DFT results

Sc2Ag3 in I4/mmm, wavelength: 633, thickness: 10 by DFT-r2SCAN => minimum plasma energy over polarizations 4.05 eV, second-highest principal plasma energy divided by the highest 1, R at 633 nm 48 %, plasmonic FOM (−Re ε/Im ε) at 633 nm 0.06, perceptual lightness L* 73, a* 1
Sc3TeSe3 in I4_132 by DFT-r2SCAN => minimum plasma energy over polarizations 2.33 eV, second-highest principal plasma energy divided by the highest 1, integrated solar absorptance A_sol of an optically flat surface 71 %, daylight transmittance at a film thickness of 10 nm 57 %, plasmonic FOM (−Re ε/Im ε) at 633 nm 0.00, R at 633 nm 24 %
zirconium tantalum nitride (ZrTaN2) in P4/mmm by DFT-r2SCAN => minimum plasma energy over polarizations 9.68 eV, second-highest principal plasma energy divided by the highest 1, integrated solar absorptance A_sol of an optically flat surface 10 %, daylight transmittance at a film thickness of 10 nm 43 %, plasmonic FOM (−Re ε/Im ε) at 633 nm 4.70, R at 633 nm 92 %
hexagonal Pd2Ge, wavelength: 555, thickness: 200 by DFT-PBEsol => minimum plasma energy over polarizations 4.38 eV, second-highest principal plasma energy divided by the highest 0.81, R at 555 nm 59 %, plasmonic FOM (−Re ε/Im ε) at 555 nm 0.16, perceptual lightness L* 81.1, a* -3
Nb3WSe2S6 in Imm2 by DFT-r2SCAN => minimum plasma energy over polarizations 0.58 eV, second-highest principal plasma energy divided by the highest 0.86, integrated solar absorptance A_sol of an optically flat surface 67 %, daylight transmittance at a film thickness of 10 nm 55 %, plasmonic FOM (−Re ε/Im ε) at 633 nm 0.00, R at 633 nm 29 %
La5SiTe4 in I4/m by DFT-r2SCAN => minimum plasma energy over polarizations 3.61 eV, second-highest principal plasma energy divided by the highest 0.89, integrated solar absorptance A_sol of an optically flat surface 63 %, daylight transmittance at a film thickness of 10 nm 58 %, plasmonic FOM (−Re ε/Im ε) at 633 nm 0.00, R at 633 nm 25 %
intermetallic Y10In3Bi3 in P-62m, wavelength: 633, thickness: 10 by DFT-PBEsol => minimum plasma energy over polarizations 1.33 eV, second-highest principal plasma energy divided by the highest 1, R at 633 nm 49 %, plasmonic FOM (−Re ε/Im ε) at 633 nm 0.00, perceptual lightness L* 75, a* -1
Ca2ScO3 in Immm by DFT-r2SCAN => minimum plasma energy over polarizations 3.87 eV, second-highest principal plasma energy divided by the highest 0.99, integrated solar absorptance A_sol of an optically flat surface 41 %, plasmonic FOM (−Re ε/Im ε) at 1550 nm 5.70, R at 1550 nm 94 %, polarization-dependent reflectance difference (1550 nm) 4 points
intermetallic Ni2VAl in Fm-3m by DFT-r2SCAN => minimum plasma energy over polarizations 3.57 eV, second-highest principal plasma energy divided by the highest 1, integrated solar absorptance A_sol of an optically flat surface 45 %, daylight transmittance at a film thickness of 10 nm 15 %, plasmonic FOM (−Re ε/Im ε) at 633 nm 0.00, R at 633 nm 46 %
antiperovskite InLa3C, wavelength: 555, thickness: 200 by DFT-PBEsol => minimum plasma energy over polarizations 2.85 eV, second-highest principal plasma energy divided by the highest 1, R at 555 nm 53 %, plasmonic FOM (−Re ε/Im ε) at 555 nm 0.16, perceptual lightness L* 78.3, a* -2
TlSr4O5 in I4/m by r2SCAN+rVV10 => minimum plasma energy over polarizations 0.41 eV, second-highest principal plasma energy divided by the highest 0.13, integrated solar absorptance A_sol of an optically flat surface 77 %, daylight transmittance at a film thickness of 10 nm 67 %, plasmonic FOM (−Re ε/Im ε) at 633 nm 0.00, R at 633 nm 21 %
yttrium tin telluride (Y4SnTe3) in Cmmm, wavelength: 300, thickness: 10 by DFT-r2SCAN => minimum plasma energy over polarizations 4.37 eV, second-highest principal plasma energy divided by the highest 0.97, R at 300 nm 32 %, plasmonic FOM (−Re ε/Im ε) at 300 nm 0.00, perceptual lightness L* 64, a* -2
CdTi2C MAX phase, wavelength: 555, thickness: 200 by DFT-PBEsol => minimum plasma energy over polarizations 2.16 eV, second-highest principal plasma energy divided by the highest 1, R at 555 nm 41 %, plasmonic FOM (−Re ε/Im ε) at 555 nm 0.00, perceptual lightness L* 71, a* -1
orthorhombic VCaO3 by DFT-r2SCAN => minimum plasma energy over polarizations 2.04 eV, second-highest principal plasma energy divided by the highest 0.86, integrated solar absorptance A_sol of an optically flat surface 70 %, daylight transmittance at a film thickness of 200 nm 59 %, plasmonic FOM (−Re ε/Im ε) at 555 nm 0.00, R at 555 nm 15 %
spinel Ti2LiO4 by DFT-r2SCAN => minimum plasma energy over polarizations 2.20 eV, second-highest principal plasma energy divided by the highest 1, integrated solar absorptance A_sol of an optically flat surface 76 %, daylight transmittance at a film thickness of 10 nm 98 %, plasmonic FOM (−Re ε/Im ε) at 633 nm 0.00, R at 633 nm 3 %
FeB-type titanium monosilicide in Pnma, wavelength: 633, thickness: 10 by DFT-r2SCAN => minimum plasma energy over polarizations 2.49 eV, second-highest principal plasma energy divided by the highest 0.98, R at 633 nm 52 %, plasmonic FOM (−Re ε/Im ε) at 633 nm 0.00, perceptual lightness L* 76, a* 1